Simulation summary

We ran r²SCAN on Al2Zn2Ir3 [I4/mmm, No. 139] and found that its modulus of rigidity (G) is 115 GPa and its Young's modulus E is 292 GPa. When a (110)-oriented La2ON surface [P4/mmm, No. 123] is calculated with r²SCAN, the vacuum work function is 1.88 eV.